{"formula": "RbSbO2", "sg": "C2/c, no. 15", "case": "on the lattice of CsSbO2", "xc": "DFT (PBE)", "remark": "doubtful", "hole mass (harmonic mean over directions) [m_e]": 2.728}
{"formula": "TiBi2S6", "sg": "Fdd2", "xc": "DFT (r2SCAN)", "hole mass (harmonic mean over directions) [m_e]": 0.767}
{"formula": "SnC2O6", "sg": "C222", "xc": "PBE+D3", "hole mass (harmonic mean over directions) [m_e]": 2.496}
{"formula": "Ba2SrTi3O9", "sg": "Cmmm, no. 65", "xc": "DFT (PBE)", "remark": "doubtful", "hole mass (harmonic mean over directions) [m_e]": 1.178}
{"formula": "NaTlSb2Se4", "sg": "C2/m, no. 12", "xc": "PBE+D3", "hole mass (harmonic mean over directions) [m_e]": 0.205}
{"formula": "Al3PAsSb", "sg": "Imm2", "xc": "DFT (PBEsol)", "hole mass (harmonic mean over directions) [m_e]": 0.247}
{"formula": "Cd2Mg6S5Se3", "sg": "P3m1", "case": "+3% biaxial strain in the (0001) plane, other dimensions held", "xc": "mBJ", "hole mass (harmonic mean over directions) [m_e]": 0.631}
{"formula": "Mg5ZnO6", "sg": "C2/m, no. 12", "case": "-0.75% biaxial strain in the (010) plane", "xc": "revPBE+D3(BJ)", "remark": "doubtful", "hole mass (harmonic mean over directions) [m_e]": 2.144}